Computed values

CoSi in #198, free-standing (111) slab, 0.76 nm thick,, 12-layer film with dissimilar terminations: Co on top, cut 0.71 Å above the Si layer below it, 3 O/nm² ordered on the top surface, at 300 K with current in the [1$\bar{2}$1] direction by PBEsol on rescaled r²SCAN geometries (remark: not checked against measurements; functionals differ widely on its moments; another spin state competes) => Sharvin conductance per unit width with E$_{F}$ shifted by -0.2 eV 2.71 G₀/nm, Sharvin conductance per unit width with E$_{F}$ shifted by -0.1 eV 3.14 G₀/nm, Sharvin conductance per unit width with E$_{F}$ shifted by +0.1 eV 2.40 G₀/nm, Sharvin conductance per unit width with E$_{F}$ shifted by +0.2 eV 2.41 G₀/nm
AuAl$_{2}$ in #225, free-standing (111) slab, 0.35 nm thick,, slab of 3 atomic planes cleaved to leave Al 0.87 Å above the underlying Au plane on each face, conduction along [10$\bar{1}$] at 300 K by PBEsol on rescaled r²SCAN geometries (remark: not checked against measurements) => Sharvin conductance per unit width with E$_{F}$ shifted by -0.2 eV 4.66 G₀/nm, Sharvin conductance per unit width with E$_{F}$ shifted by -0.1 eV 4.66 G₀/nm, Sharvin conductance per unit width with E$_{F}$ shifted by +0.1 eV 4.53 G₀/nm, Sharvin conductance per unit width with E$_{F}$ shifted by +0.2 eV 4.03 G₀/nm
Pt in Fm-3m, free-standing 0.68 nm thick (111) film, 3 atomic layers, with 7.5 F atoms/nm² adsorbed in an ordered layer on the top face, 300 K, current along [10-1] by RPBE on rescaled PBEsol geometries (remark: not checked against measurements) => conductance per unit width in the ballistic limit 12.9 G₀/nm, G$_{ballistic}$/A 1.45 ×10¹⁵ S/m², conductance per unit cross section relative to bulk in the ballistic limit 0.720, electrical conductivity normalized to the bulk value for the same constant relaxation time 0.586, G$_{bal}$/G$_{bal}$,clean along the same crystal direction 0.800
TiSi$_{2}$ in #70, free-standing (111) slab, 3.1 nm thick,, a < b < c, 50 atomic layers thick, both surfaces Si-terminated, cut 0.28 Å above the next Si plane, T = 300 K, transport along [10$\bar{1}$] by RPBE on rescaled r²SCAN geometries (remark: not checked against measurements; partly reconstructed from the ideal cut) => conductance per unit width in the ballistic limit 17.6 G₀/nm, G$_{ballistic}$/A 0.435 ×10¹⁵ S/m², conductance per unit cross section relative to bulk in the ballistic limit 0.756, electrical conductivity normalized to the bulk value for the same constant relaxation time 0.500
TaP in #109, free-standing (100) slab, 1.83 nm thick,, at 300 K, for charge transport in the [010] direction in a slab of 11 atomic planes by PBEsol + non-self-consistent spin-orbit coupling on rescaled r²SCAN geometries (remark: not checked against measurements; functionals differ widely on its moments) => Sharvin conductance per unit width with E$_{F}$ shifted by -0.2 eV 6.19 G₀/nm, Sharvin conductance per unit width with E$_{F}$ shifted by -0.1 eV 4.38 G₀/nm, Sharvin conductance per unit width with E$_{F}$ shifted by +0.1 eV 2.93 G₀/nm, Sharvin conductance per unit width with E$_{F}$ shifted by +0.2 eV 3.14 G₀/nm
Re in #194, free-standing (0001) slab, 4.02 nm thick,, at 300 K, for charge transport in the [1$\bar{1}$00] direction in a slab of 18 atomic planes by RPBE on rescaled r²SCAN geometries (remark: not checked against measurements; a lower magnetic state may have been missed) => conductance per unit width in the ballistic limit 53.3 G₀/nm, G$_{ballistic}$/A 1.02 ×10¹⁵ S/m², conductance per unit cross section relative to bulk in the ballistic limit 0.926, electrical conductivity normalized to the bulk value for the same constant relaxation time 0.890
Al$_{3}$Ir in #194, free-standing (0001) slab, 1.93 nm thick,, 15 atomic layers thick, Al outermost and Al/Ir second on each side, 1.32 Å apart before relaxation, current in the [11$\bar{2}$0] direction at 300 K by r2SCAN (remark: not checked against measurements; magnetic here, unlike the bulk, perhaps spuriously) => Sharvin conductance per unit width with E$_{F}$ shifted by -0.2 eV 8.35 G₀/nm, Sharvin conductance per unit width with E$_{F}$ shifted by -0.1 eV 7.63 G₀/nm, Sharvin conductance per unit width with E$_{F}$ shifted by +0.1 eV 8.02 G₀/nm, Sharvin conductance per unit width with E$_{F}$ shifted by +0.2 eV 8.05 G₀/nm
Pt2Si in I4/mmm, free-standing 0.2 nm thick (112) film, 1 atomic layer, 300 K, current along [1-10] by PBEsol + non-self-consistent spin-orbit coupling on rescaled r²SCAN geometries (remark: not checked against measurements) => conductance per unit width in the ballistic limit 3.73 G₀/nm, G$_{ballistic}$/A 1.42 ×10¹⁵ S/m², conductance per unit cross section relative to bulk in the ballistic limit 2.76, electrical conductivity normalized to the bulk value for the same constant relaxation time 2.13
TaN in #187, free-standing (0001) slab, 1.3 nm thick,, 9 atomic layers, Ta-terminated on both sides, ordered N adlayer of 6.7 atoms/nm² on the top surface, T = 300 K, transport along [1$\bar{1}$00] by PBEsol on rescaled r²SCAN geometries (remark: not checked against measurements; a slightly lower magnetic state may exist) => Sharvin conductance per unit width with E$_{F}$ shifted by -0.2 eV 8.52 G₀/nm, Sharvin conductance per unit width with E$_{F}$ shifted by -0.1 eV 8.07 G₀/nm, Sharvin conductance per unit width with E$_{F}$ shifted by +0.1 eV 6.50 G₀/nm, Sharvin conductance per unit width with E$_{F}$ shifted by +0.2 eV 6.15 G₀/nm
Os in #194, free-standing (0001) slab, 0.65 nm thick,, slab of 3 atomic layers, ordered N adlayer (7.7 atoms/nm²) on the top surface, 300 K, transport along [1$\bar{1}$00] by RPBE on rescaled r²SCAN geometries (remark: not checked against measurements) => conductance per unit width in the ballistic limit 10.7 G₀/nm, G$_{ballistic}$/A 1.26 ×10¹⁵ S/m², conductance per unit cross section relative to bulk in the ballistic limit 1.13, electrical conductivity normalized to the bulk value for the same constant relaxation time 0.680, G$_{bal}$/G$_{bal}$,clean along the same crystal direction 0.877
Ru in P63/mmc, free-standing 2.99 nm thick (0001) film, 14 atomic layers, with 7.9 H atoms/nm² adsorbed in an ordered layer on the top face, 300 K, current along [1-100] by PBEsol on rescaled r²SCAN geometries (remark: not checked against measurements) => conductance per unit width in the ballistic limit 54.3 G₀/nm, G$_{ballistic}$/A 1.42 ×10¹⁵ S/m², conductance per unit cross section relative to bulk in the ballistic limit 1.00, electrical conductivity normalized to the bulk value for the same constant relaxation time 0.837, G$_{bal}$/G$_{bal}$,clean along the same crystal direction 0.958
Os2Al3 in I4/mmm, free-standing 1.76 nm thick (110) film, 8 atomic layers, 300 K, current along [1-1-1] by r2SCAN (remark: not checked against measurements) => conductance per unit width in the ballistic limit 7.88 G₀/nm, G$_{ballistic}$/A 0.347 ×10¹⁵ S/m², conductance per unit cross section relative to bulk in the ballistic limit 1.16, electrical conductivity normalized to the bulk value for the same constant relaxation time 0.784
Al$_{3}$Hf in #139, free-standing (112) slab, 2.35 nm thick,, D0_22, 10 atomic layers thick, T = 300 K, transport along [11$\bar{1}$] by r2SCAN (remark: not checked against measurements) => conductance per unit width in the ballistic limit 10.1 G₀/nm, G$_{ballistic}$/A 0.334 ×10¹⁵ S/m², conductance per unit cross section relative to bulk in the ballistic limit 0.690, electrical conductivity normalized to the bulk value for the same constant relaxation time 0.413
Pt2Al3 in P-3m1, free-standing 1.06 nm thick (01-12) film, 15 atomic layers, 300 K, current along [2-1-10] by PBEsol + non-self-consistent spin-orbit coupling on rescaled r²SCAN geometries (remark: not checked against measurements) => conductance per unit width in the ballistic limit 6.24 G₀/nm, G$_{ballistic}$/A 0.458 ×10¹⁵ S/m², conductance per unit cross section relative to bulk in the ballistic limit 0.958, electrical conductivity normalized to the bulk value for the same constant relaxation time 0.643
VSi$_{2}$ in #180, free-standing (10$\bar{1}$0) slab, 1.13 nm thick,, [0001] transport at 300 K, 17-atomic-layer slab with two Si-terminated surfaces, each cleaved 0.64 Å above the underlying Si layer by r2SCAN (remark: not checked against measurements; magnetic here, unlike the bulk, perhaps spuriously; functionals differ widely on its moments) => conductance per unit width in the ballistic limit 2.95 G₀/nm, G$_{ballistic}$/A 0.201 ×10¹⁵ S/m², conductance per unit cross section relative to bulk in the ballistic limit 0.500, electrical conductivity normalized to the bulk value for the same constant relaxation time 0.233, G↑/(G↑ + G↓) in the ballistic limit (↑ = majority spin) 35 %
MoP in #187, free-standing (0001) slab, 3.02 nm thick,, 19 atomic layers, Mo-terminated on both sides, ordered H adlayer of 5.5 atoms/nm² on the top surface, T = 300 K, transport along [11$\bar{2}$0] by PBEsol on rescaled r²SCAN geometries (remark: not checked against measurements) => Sharvin conductance per unit width with E$_{F}$ shifted by -0.2 eV 21.0 G₀/nm, Sharvin conductance per unit width with E$_{F}$ shifted by -0.1 eV 21.4 G₀/nm, Sharvin conductance per unit width with E$_{F}$ shifted by +0.1 eV 20.3 G₀/nm, Sharvin conductance per unit width with E$_{F}$ shifted by +0.2 eV 19.1 G₀/nm
Al3Ti in I4/mmm, free-standing 2.97 nm thick (112) film, D022 structure, 13 atomic layers, 300 K, current along [11-1] by PBEsol on rescaled r²SCAN geometries (remark: not checked against measurements; functionals differ widely on its moments) => conductance per unit width in the ballistic limit 13.9 G₀/nm, G$_{ballistic}$/A 0.363 ×10¹⁵ S/m², conductance per unit cross section relative to bulk in the ballistic limit 0.706, electrical conductivity normalized to the bulk value for the same constant relaxation time 0.467